DFT results

HISS run on cubic barium iridium nickel oxide (Ba2IrNiO6) (Fm-3m) finished: calculated band gap = 2.34 eV
BLYP run on rhombohedral cesium potassium indium chloride (CsK2InCl6) (R-3) finished: electron band mass = 0.87 m0